MGGAC gives Ti3VCrN5 [R3m] (+1% biaxial strain in the (0001) plane) an average DOS within approximately ±0.2 eV of the Fermi level of 0.429 states/eV per atom, a spin polarisation near the Fermi level of 5.11 % and a largest local magnetic moment (spin contribution) of 2.481 μB.
LDA gives Ta$_5$Se$_4$ [I4/m, tetragonal] an average DOS within approximately ±0.2 eV of the Fermi level of 0.505 states/eV per atom.
r2SCAN predicts that ordered Ba$_{1.5}$Ca$_{0.5}$LaN$_2$ [Pm, monoclinic] (P = 6 GPa) has an average DOS within approximately ±0.2 eV of the Fermi level of 0.273 states/eV per atom.
MS-B86bl predicts that Ce2GaAl4Si [Amm2] has an average DOS within approximately ±0.2 eV of the Fermi level of 1.294 states/eV per atom.
r2SCAN gives Ba2SnSb2 [Immm] an average DOS within approximately ±0.2 eV of the Fermi level of 0.373 states/eV per atom.
PBEsol predicts that V2Rh2In [I4/mmm] (on the lattice of Ta2Rh2In) has an average DOS within approximately ±0.2 eV of the Fermi level of 0.970 states/eV per atom.
LDA gives Sc$_4$Bi$_3$S [Cmmm, orthorhombic] an average DOS within approximately ±0.2 eV of the Fermi level of 0.443 states/eV per atom.
MS2 gives ScAgLiAl [F-43m] an average DOS within approximately ±0.2 eV of the Fermi level of 0.139 states/eV per atom.
LDA gives Ti$_2$MnAu$_2$CoAl$_2$ [P-4m2, tetragonal] an average DOS within approximately ±0.2 eV of the Fermi level of 0.625 states/eV per atom and a largest local magnetic moment (spin contribution) of 0.069 μB.
LDA gives ordered Sr$_{2.5}$Ca$_{0.5}$Cd$_2$ [P4/mmm, tetragonal] ((001) in-plane biaxial strain of +2%) an average DOS within approximately ±0.2 eV of the Fermi level of 0.771 states/eV per atom.
r2SCAN gives PdCu2Sn4 [C2/m] an average DOS within approximately ±0.2 eV of the Fermi level of 0.325 states/eV per atom.
TM predicts that Sr$_2$LiAgIn$_4$Sn$_2$ [Amm2, orthorhombic] has an average DOS within approximately ±0.2 eV of the Fermi level of 0.213 states/eV per atom.